First-principles data

Q: What does HSE give for a Ti–H defect pair (Ti_Hf–H_i) in o-HfO2 in No. 29 (charge +2, spin 1/2, about C1 symmetry, nucleus: Hf with 7 O at 2.03 to 2.23 Å, 3.17 Å from the atom with the most spin) (remark: the electron may be partly the host's own)?
A: The Voronoi atomic spin population ρ is -0.005 electrons and the d-projected spin magnetization within the atom's PAW sphere is -0.005 electrons.

Task: estimate the HSE result for an O–O defect pair (O_P–O_P) in zinc-blende InP in No. 216 (charge +1, spin 1/2, about Cs symmetry, nucleus: In with 1 O at 2.43 Å and 2 P at 2.62 Å, with the most spin) (remark: this charge is never the stable one).
Answer: Voronoi atomic spin population ρ 0.346 electrons, spin-up minus spin-down s occupation in the atom's PAW sphere 0.164 electrons and local p-channel spin population (PAW-sphere projection) 0.128 electrons

Q: What does HSE give for Ca on Y's site next to N on O's site in cubic Y2O3 in Ia-3 (charge +1, spin 1/2, on the Y site with 6 O at a mean 2.28 Å, about C1 symmetry, nucleus: Y with 6 O at 2.18 to 2.52 Å, 3.36 Å from the atom with the most spin)?
A: The Voronoi atomic spin population ρ is 0.005 electrons, the spin-up minus spin-down s occupation in the atom's PAW sphere is 0.001 electrons, the local p-channel spin population (PAW-sphere projection) is 0.004 electrons, the d-projected spin magnetization within the atom's PAW sphere is 0.003 electrons and the atomic f spin population ρ_f (PAW sphere) is 0.001 electrons.

Task: estimate the DD-PBE0 on HSE06 geometries result for a Zr–vacancy defect pair (Zr_Al–V_N) in w-AlN (charge 0, spin 1, about Cs symmetry, nucleus: Zr with 4 N at 2.10 to 2.86 Å, part of the defect and with the most spin).
Answer: Voronoi atomic spin population ρ 0.786 electrons

Q: What does HSE give for a Cd atom occupying a Sn lattice site in cassiterite (SnO2) (charge +1, spin 3/2, about C1 symmetry, nucleus: Sn with 6 O at 2.06 to 2.07 Å, 3.92 Å from the atom with the most spin, mean of 2 alike)?
A: The Voronoi atomic spin population ρ is -0.002 electrons, the spin-up minus spin-down s occupation in the atom's PAW sphere is -0.003 electrons, the local p-channel spin population (PAW-sphere projection) is -0.002 electrons, the d-projected spin magnetization within the atom's PAW sphere is 0.004 electrons and the atomic f spin population ρ_f (PAW sphere) is 0.001 electrons.

Task: estimate the HSE result for a P–vacancy defect pair (P_Si–V_C) in 3C-SiC (3C polytype, charge +2, spin 1/2, about C3v symmetry, nucleus: P with 3 C at 1.82 Å, part of the defect and with the most spin).
Answer: Voronoi atomic spin population ρ 0.339 electrons, spin-up minus spin-down s occupation in the atom's PAW sphere 0.050 electrons, local p-channel spin population (PAW-sphere projection) 0.202 electrons and d-projected spin magnetization within the atom's PAW sphere 0.002 electrons

Task: estimate the r²SCAN on HSE06 geometries result for C on O's site next to Ti on Zr's site in monoclinic ZrO2 in P21/c (charge +1, spin 1/2, on the O site with 3 Zr at a mean 2.09 Å, about C1 symmetry, nucleus: Zr with 6 O at 2.04 to 2.28 Å and 1 C at 2.69 Å, 2.69 Å from the atom with the most spin) (remark: this charge is never the stable one).
Answer: Voronoi atomic spin population ρ 0.016 electrons

Q: What does PBEsol on HSE06 geometries give for Al on Hf's site next to Ta on Hf's site in HfZrO4 in Pc (polar orthorhombic phase, Hf and Zr in alternate (001) planes, charge -1, spin 1/2, about C1 symmetry, nucleus: Zr with 7 O at 2.02 to 2.31 Å, 3.43 Å from the atom with the most spin)?
A: The Voronoi atomic spin population ρ is 0.029 electrons.